We ran transition-state theory on HSE06-D3(BJ)//r2SCAN+rVV10 on the reaction O-[C3H9Si]* + HfCpCl3 → O-Hf(C5H5)Cl2* + [C3H9Si]Cl (HfCpCl3 = trichloro(cyclopentadienyl)hafnium) at a full inhibitor layer of (dimethylamino)trimethylsilane (bound by SiMe3(NMe2) + H* → SiC3H9* + C2H7N; 2.8 per nm²) on amorphous SiO2 with 4.1 OH per nm² (1.45 nm² cell, gas at 10 Pa) (remark: not checked against measurements; one patch of a glass that a learned potential made; the slab has a lower form; with estimated vibrations) and found that its k_B T² d ln k/dT for the reaction from the adsorbed state at 250 °C is 1.97 eV, its log10 k_fwd (k_fwd in s⁻¹, adsorbed reactant) at 250 °C is -7.6, its log k_b (base 10, backward reaction, s⁻¹) at 250 °C is -0.5 and its log10 of the reactive uptake coefficient at 250 °C is -20.1.
We ran transition-state theory on ωB97M-V//r2SCAN+rVV10 on the reaction N-H* + HfCp(NMe2)3 → N-Hf(C5H5)(NMe2)2* + HNMe2 (HfCp(NMe2)3 = (cyclopentadienyl)tris(dimethylamido)hafnium) at a full inhibitor layer of methanesulfonic acid (bound by MeSO3H + NH2* → CH3SO3* + NH3; 3.4 per nm²) on amorphous Si3N4 with surface densities of 4.3 NH2 and 4.3 NH per nm² (cell footprint 1.16 nm², gas pressure set to 10 Pa) (remark: not checked against measurements; a spectator ligand has slipped on or left its metal; from a constrained structure, not a true saddle; its edge-sharing tetrahedra may be unusually reactive; one patch of a glass that a learned potential made; the slab has a lower form; with estimated vibrations) and found that its k_B T² d ln k/dT for the reaction from the adsorbed state at 250 °C is 2.32 eV, its log10 k_fwd (k_fwd in s⁻¹, adsorbed reactant) at 250 °C is -11.4, its log k_b (base 10, backward reaction, s⁻¹) at 250 °C is 11.9 and its log10 of the reactive uptake coefficient at 250 °C is -22.7.
When the reaction O-H* + Ru(tmm)(CO)3 → O-Ru(CO)3(tmm·H)* (Ru(tmm)(CO)3 = tricarbonyl(trimethylenemethane)ruthenium) at a full inhibitor layer of trimethoxy(propyl)silane (bound by Si(nPr)(OMe)3 + H* → SiC5H13O2* + CH4O; 1.6 per nm²) on OH-terminated amorphous Ta2O5 (4.7 OH nm⁻²) (cell footprint 1.27 nm², gas pressure set to 10 Pa) is calculated with transition-state theory on rev-vdW-DF2//r2SCAN+rVV10 (remark: not checked against measurements; a higher saddle may lie on the way; an unconfirmed saddle; one patch of a glass that a learned potential made; the slab has a lower form; with estimated vibrations), the k_B T² d ln k/dT for the reaction from the adsorbed state at 250 °C is 1.51 eV, the log10 k_fwd (k_fwd in s⁻¹, adsorbed reactant) at 250 °C is -1.3, the log k_b (base 10, backward reaction, s⁻¹) at 250 °C is 1.6 and the log10 of the gross forward rate per site in s⁻¹ at 250 °C, not corrected for the reverse reaction is -9.8.
When the reaction O-H* + butanal → O-(butanal·H)* on Cu2O(100) with 5.6 bridging OH per nm² (a model of copper's native oxide) (1.43 nm² cell, gas at 10 Pa) is calculated with transition-state theory on r2SCAN+rVV10 (remark: this method missed its lab check on sticking probabilities), the k_B T² d ln k/dT for the reaction from the adsorbed state at 250 °C is 1.34 eV, the log10(A / s⁻¹) for the reaction from the adsorbed state at 250 °C is 11.8, the log10 k_fwd (k_fwd in s⁻¹, adsorbed reactant) at 250 °C is -1.1, the log k_b (base 10, backward reaction, s⁻¹) at 250 °C is -1.8 and the log10 of the gross forward rate per site in s⁻¹ at 250 °C, not corrected for the reverse reaction is -7.3.
When the reaction OH* + benzotriazole → C6H4N3* + H2O on OH-terminated amorphous HfO2 (6.7 OH nm⁻²) (cell footprint 1.19 nm², gas pressure set to 10 Pa) is calculated with transition-state theory on rev-vdW-DF2//r2SCAN+rVV10 (remark: this method missed its lab check on sticking probabilities; a lower path may exist; one patch of a glass that a learned potential made; other bonds change too), the k_B T² d ln k/dT for the reaction from the adsorbed state at 250 °C is 0.29 eV, the log10 k_fwd (k_fwd in s⁻¹, adsorbed reactant) at 250 °C is 10.5 and the log10 of the gross forward rate per site in s⁻¹ at 250 °C, not corrected for the reverse reaction is 4.3.
We ran transition-state theory on r2SCAN+rVV10 on the reaction hexyne → C6H9* + H* (by C-H scission; hexyne = 3-hexyne) on bare W(110) surface (cell footprint 1.13 nm², gas pressure set to 10 Pa) (remark: this method missed its lab check on sticking probabilities) and found that its k_B T² d ln k/dT for the reaction from the adsorbed state at 250 °C is 0.41 eV, its log10(A / s⁻¹) for the reaction from the adsorbed state at 250 °C is 13.4, its log10 k_fwd (k_fwd in s⁻¹, adsorbed reactant) at 250 °C is 9.4, its log k_b (base 10, backward reaction, s⁻¹) at 250 °C is 7.1 and its log10 of the reactive uptake coefficient at 250 °C is 0.0.
We ran transition-state theory on rev-vdW-DF2//r2SCAN+rVV10 on the reaction O-H* + MoO2Br2 → O-MoO2Br* + HBr on amorphous WO3 with an OH density of 4.1 nm⁻², as a model of native W oxide (cell footprint 1.46 nm², gas pressure set to 10 Pa) (remark: this method missed its lab check on sticking probabilities; one patch of a glass that a learned potential made) and found that its k_B T² d ln k/dT for the reaction from the adsorbed state at 250 °C is 0.49 eV, its log10 k_fwd (k_fwd in s⁻¹, adsorbed reactant) at 250 °C is 7.4, its log k_b (base 10, backward reaction, s⁻¹) at 250 °C is 10.1 and its log10 of the reactive uptake coefficient at 250 °C is -5.3.
We ran transition-state theory on rev-vdW-DF2//r2SCAN+rVV10 on the reaction [C2H5O]* + Ru(tmm)(CO)3 → [C2H5O]Ru(tmm)(CO)2* + CO (Ru(tmm)(CO)3 = tricarbonyl(trimethylenemethane)ruthenium) at a full inhibitor layer of ethanol (bound by EtOH → C2H5O* + ½ H2; 4.2 per nm²) on bare Pt(111) surface (cell footprint 1.67 nm², gas pressure set to 10 Pa) (remark: not checked against measurements; an unconfirmed saddle; the reference layer relaxed to a lower form; with estimated vibrations) and found that its k_B T² d ln k/dT for the reaction from the adsorbed state at 250 °C is 1.60 eV, its log10 k_fwd (k_fwd in s⁻¹, adsorbed reactant) at 250 °C is -3.7, its log k_b (base 10, backward reaction, s⁻¹) at 250 °C is 9.9 and its log10 of the reactive uptake coefficient at 250 °C is -18.7.
When the reaction HfCpCl3 → Hf(C5H5)Cl2* + Cl* (HfCpCl3 = trichloro(cyclopentadienyl)hafnium) at a full inhibitor layer of (dimethylamino)trimethylsilane (bound by SiMe3(NMe2) → SiC5H14N* + ½ H2; 1.9 per nm²) on bare Ru(0001) surface (cell footprint 1.57 nm², gas pressure set to 10 Pa) is calculated with transition-state theory on r2SCAN+rVV10 (remark: not checked against measurements; from a constrained structure, not a true saddle; the inhibitors move aside, over an unknown barrier; the top may be a constrained point on the way into the layer; with estimated vibrations), the k_B T² d ln k/dT for the reaction from the adsorbed state at 250 °C is 0.45 eV, the log10(A / s⁻¹) for the reaction from the adsorbed state at 250 °C is 12.1, the log10 k_fwd (k_fwd in s⁻¹, adsorbed reactant) at 250 °C is 7.7, the log k_b (base 10, backward reaction, s⁻¹) at 250 °C is 0.1 and the log10 of the gross forward rate per site in s⁻¹ at 250 °C, not corrected for the reverse reaction is -2.2.
When the reaction [C5H7O2]* + Mo(C6H6)2 → [C5H7O2]Mo(C6H6)* + C6H6 at a full inhibitor layer of acetylacetone (enol) (bound by Hacac → C5H7O2* + ½ H2; 3.3 per nm²) on bare Mo(110) surface (cell footprint 1.54 nm², gas pressure set to 10 Pa) is calculated with transition-state theory on optB88-vdW//r2SCAN+rVV10 (remark: not checked against measurements; from a constrained structure, not a true saddle; the true top may be higher; with estimated vibrations), the k_B T² d ln k/dT for the reaction from the adsorbed state at 250 °C is 1.38 eV and the log10 k_fwd (k_fwd in s⁻¹, adsorbed reactant) at 250 °C is -1.5.
We ran transition-state theory on optB88-vdW//r2SCAN+rVV10 on the reaction O-H* + MoO2Cl2 → O-MoO2Cl* + HCl at a full inhibitor layer of (dimethylamino)trimethylsilane (bound by SiMe3(NMe2) + H* → SiC3H9* + C2H7N; 2.7 per nm²), less one molecule per cell, on amorphous Al2O3 with 7.2 OH per nm² (1.11 nm² cell, gas at 10 Pa) (remark: not checked against measurements; one patch of a glass that a learned potential made; the slab has a lower form; with estimated vibrations) and found that its k_B T² d ln k/dT for the reaction from the adsorbed state at 400 °C is 0.69 eV, its log10 k_fwd (k_fwd in s⁻¹, adsorbed reactant) at 400 °C is 8.1, its log k_b (base 10, backward reaction, s⁻¹) at 400 °C is 9.7, its log10 k in s⁻¹ for the product desorption step at 400 °C is 12.7 and its log10 of the reactive uptake coefficient at 400 °C is 0.0.
When the reaction O-H* + Ru(EtCp)2 → O-Ru(EtCp)* + EtCpH (Ru(EtCp)2 = bis(ethylcyclopentadienyl)ruthenium) at a full inhibitor layer of trimethoxy(propyl)silane (bound by Si(nPr)(OMe)3 + H* → SiC5H13O2* + CH4O; 2.0 per nm²), less one molecule per cell, on amorphous TiO2 with 4.1 OH per nm² (1.46 nm² cell, gas at 10 Pa) is calculated with transition-state theory on HSE06-D3(BJ)//r2SCAN+rVV10 (remark: not checked against measurements; one patch of a glass that a learned potential made; with estimated vibrations), the k_B T² d ln k/dT for the reaction from the adsorbed state at 250 °C is 1.91 eV, the log10 k_fwd (k_fwd in s⁻¹, adsorbed reactant) at 250 °C is -5.3, the log k_b (base 10, backward reaction, s⁻¹) at 250 °C is 5.8, the Arrhenius activation energy of the gaseous product's desorption step, 250 °C is 1.59 eV, the log10 k in s⁻¹ for the product desorption step at 250 °C is 3.0 and the log10 of the gross forward rate per site in s⁻¹ at 250 °C, not corrected for the reverse reaction is -10.0.